Calculated properties

Within optB88-vdW//rev-vdW-DF2, the H-transfer step from adsorbed BHCl$_2$ to the Ir(111) surface, BHCl$_2$* → BCl$_2$* + H* (remark: the same calculation in rev-vdW-DF2 missed its lab check; the saddle is mainly another motion than the bond's breaking) is found to have an intrinsic activation energy of the surface step, from the adsorbed reactant of 0.24 eV and a saddle-point energy with respect to the gaseous reactant of -1.01 eV.
Within LAK on r2SCAN geometries, a Ga atom (bonded to 5 O at 1.83 to 2.11 Å) in a-InGaZnO$_4$ at a low density of 5.53 g/cm³ (pristine, quenched model 2) (remark: such values missed their lab check; a learned potential made the glass) is found to have a C_Q (e²qQ/h) of ⁷¹Ga of 21.8 MHz.
Si-Ge bond breaking by HF(aq) in SiGe modeled as a SiH$_2$(OH)-Ge(SiH$_3$)$_3$ cluster (3 additional explicit water molecules, 1 M etchant, associative mechanism) was studied in PBE0-D3(BJ)/SMD//B3LYP-D4 (remark: this method missed its lab check; ωB97M-V's barriers for Ge and SiGe are far above those from measured etch rates), where its activation free energy at 25 °C (largest rise from the reactants or any earlier minimum) equals 54.2 kJ/mol and its common logarithm of the transition-state theory (TST) rate per bond per second in 1 molar etchant at 25 °C equals 3.3.
The reaction N-H* + Ru(EtCp)2 → N-Ru(EtCp)* + EtCpH (Ru(EtCp)2 = bis(ethylcyclopentadienyl)ruthenium) at a full inhibitor layer of butylamine (bound by BuNH2 → C4H11N*; 1.7 per nm²), less one molecule per cell, on amorphous Si$_3$N$_4$ surface with 4.3 NH$_2$ nm⁻² and 4.3 NH nm⁻² (slab cell with a surface area of 1.16 nm²) was studied in ωB97M-V//r2SCAN+rVV10 (remark: not checked against measurements; its edge-sharing tetrahedra may be unusually reactive; one patch of a glass that a learned potential made; the separated products may be too high; the slab has a lower form), where its overall energy change of reaction from isolated reactants to isolated products equals 1.63 eV.
Within ωB97M-V//ωB97X-D3(BJ), dissociative electron attachment to gas-phase Ir(CO)$_2$(NO) forming NO⁻ and Ir(CO)$_2$ (remark: not checked against measurements; unsure, as CCSD(T) disagrees) is found to have a minimum energy thermochemically required for the reaction at 0 K of 1.58 eV.
C on Si's site next to interstitial F in diamond cubic Si (Fd-3m) (charge 0, spin 1/2, about Cs symmetry) was studied in DD-PBE0 on HSE06 geometries (remark: this charge is never the stable one; probably depends on the cell's size), where its spin population summed over all C atoms equals 0.03 electrons, its spin population summed over all F atoms equals 0.02 electrons and its spin population summed over all Si atoms equals 0.95 electrons.
Within B3LYP-D4/C-PCM, the intermediate in the aqueous cleavage of the Zn-O bond of Zn(OH)(H2O)2-OIn(OH)2(H2O) (a cluster model of an oxide of In, Ga, Zn or Sn, such as IGZO or ITO) by HF with H3O⁺ (3 further explicit waters, etchant at 1 mol/L, its parts already together, a path on which the metal first binds the new group; at this point: with the bond whole and a new group other than water on the metal) is found to have a r(Zn–O_leaving) of 1.979 Å, a length of the new Zn-F bond of 1.878 Å and an angle between the newly bound group and the leaving group at the reaction center of 123 deg.
Ni$_2$Ga$_3$ (P$\bar{3}$m1) was studied in TASK (remark: not checked against measurements), where its ρ₀λ product along a (constant mean free path approximation) equals 11.8 ×10⁻¹⁶ Ω m², its (ρ₀λ)_c, constant mean free path equals 18.7 ×10⁻¹⁶ Ω m² and its ρλ averaged over directions at constant λ equals 13.5 ×10⁻¹⁶ Ω m².
Within DD-RSH-CAM, interstitial Pd in hexagonal La2O3 (P-3m1) (remark: a lower state may be missing; this method missed its lab check on levels) is found to have a zero-phonon line (ZPL) for hole capture at q = 0 of 3.36 eV, a relaxation energy for hole capture in charge state 0 of 1.68 eV, a PL peak position for radiative hole capture by the 0 charge state of 1.68 eV and a free-to-bound emission linewidth at 300 K (hole capture in charge state 0) of 0.74 eV.
The point defect As$_\text{i}$ in wurtzite AlN (P6$_3$mc) (q = -1, w/o free-carrier scattering, directional avg.) was studied in PBEsol (partly with r2SCAN force constants) + T-matrix and Boltzmann transport (remark: the same calculation in r2SCAN missed its lab check on dopants that give free carriers; the defect's scattering is probably a little low; rough, as an atom is too loosely held to be harmonic), where its defect density threshold for 10% suppression of κ$_{ph}$ at T = 300 K equals 1e+18 per cm³ and its defect density threshold for 50% suppression of κ$_{ph}$ at T = 300 K equals 1.7e+19 per cm³.
the gas-phase dissociative electron attachment e⁻ + PHMe → PMe⁻ + H was studied in B2GP-PLYP-D3(BJ)//ωB97X-D3(BJ) (remark: not checked against measurements), where its minimum energy thermochemically required for the reaction at 0 K equals 2.59 eV.
Within HSE06 ΔSCF on r2SCAN geometries, an O atom (neighbours Ga at 1.83 Å (which has 4 O), Ga at 1.88 Å (4 O), Ga at 2.01 Å (5 O)) in amorphous Ga$_2$O$_3$ (pristine, quenched model 4) (remark: not checked against measurements; a learned potential made the glass) is found to have an O 1s core-level binding energy shift relative to the O average in the defect-free film of 0.38 eV.
Within scalar-relativistic MP2, the As + Os system (two neutral atoms in free space) (lowest-lying state found, measured from the free-atom dissociation limit) (remark: not checked against measurements) is found to have an interaction energy ΔE$_{int}$ at 0.6 Å of 1551.9 eV, an interaction energy ΔE$_{int}$ at 0.7 Å of 858.1 eV, an interaction energy ΔE$_{int}$ at 0.8 Å of 505.6 eV and an interaction energy ΔE$_{int}$ at 0.9 Å of 310.0 eV.
Within DFT-PBEsol, vacancy-assisted diffusion of substitutional Ta on Ru sites in hexagonal close-packed Ru (path: the lowest for long-range travel) is found to have a diffusion barrier of 2.49 eV.
Within r2SCAN on r2SCAN+rVV10 geometries, a polar o-phase (Pca21) Hf$_{0.5}$Zr$_{0.5}$O$_2$ (101) film with 8 layers of metal ions and vacuum on both sides (c as the polar axis, Hf layers alternating with Zr layers, each surface carrying 5 adsorbed H$_2$O per 37 Å²) (remark: not checked against measurements) is found to have an E(parent bulk) − E(monoclinic P21/c bulk) of 54.6 meV per cation.
P on Zn's site in ZnTe (F-43m) was studied in hybrid DFT (HSE06), where its most positive stable charge equals 1 e and its lowest thermodynamically stable charge state equals -3 e.
the reaction Al(C2H5)2(Cp)* → Al(C2H5)(Cp)* + C2H5* on Al-terminated θ-CuAl2(001) was studied in r2SCAN+rVV10//rev-vdW-DF2 (remark: this method puts whole depositions too far uphill; a bond is so stretched that an adsorbate may be little more than its pieces), where its surface reaction energy ΔE, each adsorbate in its own cell equals -0.13 eV.
Within PBEsol + Landauer transport, the bcc Mo(001) / 28.5 O atoms per nm² / bcc Mo(001) junction (listed from the bottom up, close-packed rows parallel) (remark: the same calculation in r2SCAN missed its lab check on sharp joins of pure metals; an idealized interface; a lower structure may exist) is found to have a spin-up channel area-specific resistance of 15.4 fΩ m² and a spin-down areal resistance of 14.2 fΩ m².
tetragonal P42/nmc Hf$_{0.5}$Zr$_{0.5}$O$_2$ with Ca substituting 6.25% of the cation sites and charge-compensating vacancies on 3.12% of the O sites (epitaxially strained to the (111) plane of the polar phase at -2% biaxial strain, in its own lowest-energy orientation, single Hf$_{15}$Zr$_{15}$Ca$_2$O$_{62}$ SQS) was studied in DFT (r2SCAN) (remark: the same calculation in r2SCAN+rVV10 missed its lab check; the tetragonal cell is distorted, and is tetragonal only on average), where its ε$_r$^S (static, mean) equals 24.4, its out-of-plane static permittivity at fixed strain, fourfold axis about 55° from the film normal equals 27.3, its lowest principal low-frequency permittivity at constant strain, electronic plus ionic equals 22.0, its middle principal static relative permittivity at fixed strain equals 23.6 and its largest principal static ε$_r$ at constant strain equals 27.5.
Within optB88-vdW on rev-vdW-DF2 geometries, an ordered monolayer of the carboxylic acid C7H6O2 (R-COOH → RCOO* + ½ H2, R = phenyl) on bare Cu(111) substrate (remark: not checked against measurements; a small difference, which magnifies errors) is found to have a ΔE per added molecule (3.64 → 4.55 molecules/nm², ΔE < 0 favorable) of -1.8 eV and a ΔE per added molecule (4.55 → 5.21 molecules/nm², ΔE < 0 favorable) of -0.1 eV.
the transition state of the gas-phase oxidative addition Rh(MeCp) + NH3 → RhH(MeCp)(NH2) (singlet pathway) was studied in ωB97X-D3(BJ), where its breaking N–H bond length equals 1.38 Å, its Mayer bond order of the breaking N–H bond equals 0.46, its Rh···N separation in the nascent bond equals 2.03 Å, its Mayer bond order of the forming Rh-N bond equals 0.52, its Rh···H separation in the nascent bond equals 1.61 Å and its Mayer bond order of the forming Rh-H bond equals 0.54.
Within DFT (r2SCAN), m-Hf$_{0.5}$Zr$_{0.5}$O$_2$ (space group P21/c) with substitutional Y at 12.5% and Ge at 6.25% of cation sites plus charge-compensating vacancies at 3.12% of O sites (zero pressure, one Hf$_{13}$Zr$_{13}$Y$_4$Ge$_2$O$_{62}$ SQS) (remark: not checked against measurements) is found to have a tr(ε$_∞$)/3 of 4.51.
Within r2SCAN+rVV10, the reaction Hf-O + CH3OH → Hf-OCH3 + H-O of one molecule with one Hf-O bond in amorphous HfO2 (at one 1.92 Å bond picked for a low transition state, with the attacked Hf bonded to 7 O, and the leaving O to 2 Hf at an angle of 113° to the bond, before the molecule comes) (remark: a learned potential made the glass) is found to have a net Bader charge of the hafnium atom under attack of 2.59 e and a QTAIM charge of the leaving O atom of -1.23 e.
Within ωB97M-V//ωB97X-D3(BJ), gaseous HfMe(NMe2)2 (name: bis(dimethylamido)(methyl)hafnium) is found to have a contribution of hafnium 5d atomic orbitals to the molecular orbital that loses an electron on vertical ionization of 63 %, a contribution of hafnium 6s atomic orbitals to the molecular orbital that loses an electron on vertical ionization of 30 %, a residual weight of the vertically ionized orbital after projecting out the occupied free-atom shells of 4 % and an RMS radius of the orbital vacated by vertical ionization of 1.7 Å.
A Ga atom (bonded to 5 O at 1.89 to 2.02 Å) in amorphous In-Ga-Zn oxide (In:Ga:Zn = 1:1:2) (defect-free, quenched sample 4) was studied in HSE06 on r2SCAN geometries (remark: such values missed their lab check; a learned potential made the glass), where its C_Q (e²qQ/h) of ⁷¹Ga equals -24.5 MHz.
tetragonal SnO$_2$ (P42/mnm) doped with 5.7×10²⁰ cm⁻³ F (1.04% of the O sites) (neutral dopants in a periodic supercell, undoped r2SCAN lattice parameters, without SOC) was studied in DFT (r2SCAN) (remark: not checked against measurements), where its Ω$_{cell}$ × rms electron–dopant matrix element M$_{kk}$′ for k and k′ 0.57 Å⁻¹ apart at 1.07 eV from the band edge equals 71 eV Å³.
Within ωB97M-V//r2SCAN+rVV10, the reaction O-Hf(NEtMe)3* + HCOOH → O-Hf(NEtMe)2(O2CH)* + HNEtMe (co-reactant's ligand exchange; following O-H* + Hf(NEtMe)4 → O-Hf(NEtMe)3* + HNEtMe; the grafted Hf is bonded to one O and one OH of the surface) on α-cristobalite SiO2(101) with 4.9 single silanols per nm² (1.63 nm² cell) (remark: r2SCAN+rVV10 missed its lab check on barriers; a higher saddle may lie on the way; a lower path may exist; the saddle may be that of another motion) is found to have a forward reaction barrier from the adsorbed state of 0.57 eV and an E$_{TS}$ relative to separated reactants of -0.17 eV.
Within r2SCAN on r2SCAN+rVV10 geometries, the reaction Si-Si + HF → Si-F + H-Si of one molecule with one Si-Si bond in amorphous H$_{12}$Si$_{108}$ (a-Si:H, 10 at.% H) (lowest located in a site search for this bond type) (remark: barely checked against measurements; a learned potential made the glass; some cells of the glass have a lower form; probably about 0.2 eV too low, to judge by coupled cluster on molecules) is found to have an E$_{TS}$ (vs. free gas + empty glass) of 0.37 eV.
aqueous Si–N bond cleavage by HF and H$_3$O⁺ at a SiH-NH corner site of the Si$_4$(NH)$_6$ cage model of silicon nitride (other corners H-terminated) (3 extra explicit H2O, [preassociated etchant] = 1 M, associative mechanism) was studied in ωB97M-V/C-PCM//B3LYP-D4 (remark: this method missed its lab check; in ωB97M-V/SMD the path only runs downhill; the change with temperature is unreliable; ωB97M-V's Si-N barriers are far below those from measured etch rates), where its log10 of the per-bond transition state theory rate in s⁻¹ at 80 °C with 1 M preformed etchant complex equals 12.9.
gaseous OsBr2⁺ (sextet, cation of: osmium dibromide) was studied in ωB97M-V//ωB97X-D3(BJ), where its ΔE$_{el}$(sextet → quartet) equals 0.18 eV.
A Ga atom (bonded to 4 O; 2.65 Å from the defect) at interstitial H (charge -1; as H on metal; nearest metals In at 1.8 Å, Ga at 2.6 Å, Zn at 2.7 Å, Zn at 2.7 Å and In at 2.7 Å) in a-InGaZnO (In:Ga:Zn = 2:1:1) was studied in LAK on r2SCAN geometries (remark: such values missed their lab check; a learned potential made the glass; usually not the lowest form at this charge; includes a lasting rearrangement of the glass; the sign means little, as η is near 1), where its C_Q (e²qQ/h) of ⁷¹Ga equals -12.5 MHz.
a free-standing (100) film of 4 cation layers cut from rock salt (Fm-3m) MgO (bare) was studied in r2SCAN+rVV10 (remark: not checked against measurements), where its average surface M–O_5c bond length equals 2.10 Å and its avg. Bader charge of surface O (CN = 5) equals -1.68 e.